Q: What does revTPSS give for Rb [Im-3m]?
A: The bulk modulus K is 3 GPa.
As measured, it has a bulk modulus of 2.6 GPa (cubic, 298 K).

Q: What does DFT (r2SCAN) give for Ni5SbP [No. 123]?
A: The bulk modulus K is 193 GPa.